HfPtSi (#216), (110) biaxial strain, ε = -1% | PBE | lowest optical phonon at the zone centre (negative if imaginary) 178.8 cm⁻¹ | mean electronic relative permittivity 15.47 | long-wavelength refractive index (mean over directions) 3.933
Co3PtSi4 (#146) | PBE | lowest optical phonon at the zone centre (negative if imaginary) 114.6 cm⁻¹
half-Heusler TaFeSb (F-43m), +0.5% biaxial strain in the (001) plane | PBEsol | lowest optical phonon at the zone centre (negative if imaginary) 179.5 cm⁻¹ | mean electronic relative permittivity 21.10 | long-wavelength refractive index (mean over directions) 4.593
tetragonal ZrO2 | PET-OMat-S (machine-learned potential) | lowest optical phonon at the zone centre (negative if imaginary) 91.65 cm⁻¹
Hf3Ta2Al3 (#193) | MACE-MPA-0 (machine-learned potential) | lowest optical phonon at the zone centre (negative if imaginary) 25.62 cm⁻¹
GeBi2SeTe3 (#44) | PET-OMat-S (machine-learned potential) | lowest optical phonon at the zone centre (negative if imaginary) -67.55 cm⁻¹
BaS (#194), +2.4% [1-100] uniaxial strain, lateral dimensions fixed | PBE+D3 | lowest optical phonon at the zone centre (negative if imaginary) 44.67 cm⁻¹
Mn3Co6Al2Sb (P-3m1) | PET-OMat-S (machine-learned potential) | lowest optical phonon at the zone centre (negative if imaginary) 102.0 cm⁻¹